r2SCAN+rVV10 gives the reaction SiCl2(g) → SiCl2* (addition to dangling bonds; the Si atom bridges the two sites) at neighbouring atoms of two dimers in one row (bare Si and bare Si) on adsorbate-free Si(001)-(2×1) (2.36 nm² slab cell) (remark: a state with two lone dangling bonds may have a lower, spin-polarized form) a length of the new Si-Si bond in the product (shorter of two) of 2.40 Å and a length of the new Si-Si bond in the product (longer of two) of 2.42 Å.